{"compound": "beta-Ga2O3 (010) (clean surface)", "system": "surface Ga atom (bonded to 5 O, and to O of the adsorbate; 1.6 Å below the adsorbate-free surface's top heavy atom) beside intact adsorbed HCOOH, surface coverage 0.73 nm⁻²", "method": "r2SCAN ΔSCF on r2SCAN+rVV10 geometries", "remark": "its lab check passed, but had no case like this; the surface is metastable, as it has a lower form; its calibration, in a metal, may not carry over; at best metastable, as a reacted form is lower; a bond of the surface opens", "Ga 2p3/2 binding energy (referenced to the vacuum level of the adsorbate-free surface, calibrated to one measured line) [eV]": 1123.17}
{"compound": "amorphous InGaZnO4 with 6.9 OH per nm²", "system": "surface Ga atom (bonded to 4 O, and to O of the adsorbate; 2.3 Å below the adsorbate-free surface's top heavy atom) beside the adsorbed product of the step O-GaEt2* + H2O → O-GaEt(OH)* + C2H6 (earlier: GaEt3 binds at O-H and loses Et as C2H6), coverage 0.86 per nm²", "method": "PBEsol ΔSCF on r2SCAN+rVV10 geometries", "remark": "its lab check passed, but had no case like this; one small patch, and a learned potential made the glass; the surface is metastable, as it has a lower form; its calibration, in a metal, may not carry over; the product may have lower forms", "Ga 2p3/2 binding energy (referenced to the vacuum level of the adsorbate-free surface, calibrated to one measured line) [eV]": 1121.73}